{"formula": "CH₃CH₂I* dissociation to CH₃CHI* + H* on O/Ru(0001) with 9.8 O atoms/nm²", "case": "in-plane cell area 1.02 nm²", "xc": "r²SCAN+rVV10//rev-vdW-DF2", "remark": "not checked against measurements", "ΔEr (each adsorbed species calculated separately) [eV]": 0.37}
{"formula": "α-cristobalite SiO₂(101) surface with 4.9 single silanol groups/nm²", "case": "reaction Zn-O-H* + LaCp3 → Zn-O-La(C5H5)2* + CpH (next cycle's ligand exchange; following O-H* + ZnMe2 → O-ZnMe* + CH4 and then O-ZnMe* + H2O → O-Zn(OH)* + CH4; the grafted Zn is bonded to one O and one OH of the surface), in-plane supercell area of 1.63 nm²", "xc": "rev-vdW-DF2//r²SCAN+rVV10", "remark": "not checked against measurements; other bonds change too", "reaction energy with reactants and products at infinite separation [eV]": -0.88, "ΔE (separated reactants → adsorbed products, before desorption) [eV]": -1.58, "E_des of the gas-phase product [eV]": 0.70}
{"formula": "MoO₂I_ads → MoO₂_ads + I_ads on silicon-terminated Mo₅Si₃(110)", "xc": "rev-vdW-DF2", "remark": "this method puts whole depositions too far uphill", "ΔEr (each adsorbed species calculated separately) [eV]": 0.12}
{"formula": "ligand dissociation step Rh(hfac)(CO)(a) → Rh(CO)(a) + hfac(a) at the (100) face of Rh", "case": "hfac: hexafluoroacetylacetonate", "xc": "RPBE//rev-vdW-DF2", "remark": "this method puts whole depositions too far uphill", "ΔEr (each adsorbed species calculated separately) [eV]": 0.27}